DFT results

At the hybrid DFT (HSE06) level, RhAsS (P213) shows a calculated direct gap E_g^dir of 2.25 eV.